Task: estimate the r2SCAN+rVV10 result for one triplet O2 molecule in amorphous SiO2 of low density (at one cell's lowest site, centred 3.03 Å from the nearest atom of the undisturbed glass, closest contact O to O 3.07 Å, at rest) (remark: the glass is a bond-switching model; the search can miss sites where the gas takes an electron or reacts).
Answer: maximum guest harmonic frequency in the frozen-host approximation 1630 cm-1, 2nd highest harmonic frequency of the guest (host atoms fixed) 100 cm-1, 3rd highest harmonic normal-mode frequency of the gas species with the glass network fixed 80 cm-1, harmonic wavenumber ν̃ of the 4th highest guest mode in a rigid glass matrix 70 cm-1, harmonic wavenumber ν̃ of the 5th highest guest mode in a rigid glass matrix 60 cm-1 and harmonic wavenumber ν̃ of the 6th highest guest mode in a rigid glass matrix 40 cm-1

Task: estimate the r²SCAN result for AlN in P6_3mc (hexagonal wurtzite, stretched by the same strain along both axes in (0001), thickness unconstrained).
Answer: strain energy at 0.8% biaxial strain 2.0 meV atom⁻¹, strain energy at 2% biaxial strain 12.1 meV atom⁻¹, strain energy at 4% biaxial strain 46.1 meV atom⁻¹, strain energy at 5% biaxial strain 70.0 meV atom⁻¹, strain energy at 6% biaxial strain 97.9 meV atom⁻¹ and strain energy at 7% biaxial strain 129.0 meV atom⁻¹

Task: estimate the r²SCAN result for a Cl interstitial (Cl_i) in TiN in Fm-3m (minimum-energy configuration, Cl_N plus kicked-out N, Cl coordination 6 Ti + 6 N, off-lattice host N).
Answer: lowest of the three local vibrational mode energies of Cl (host atoms fixed) 41 meV, second-lowest of the three local vibrational mode energies of Cl (host atoms fixed) 44 meV and ħω_max of the three Cl modes (fixed host) 49 meV

Task: estimate the RPBE//rev-vdW-DF2 result for MoCl5 adsorbed on Mo(110) precovered with 5.3 H per nm² (1.12 nm² cell) (remark: the same calculation in rev-vdW-DF2 missed its lab check on clean surfaces; it may split as it lands).
Answer: E_ads (negative if bound) -4.13 eV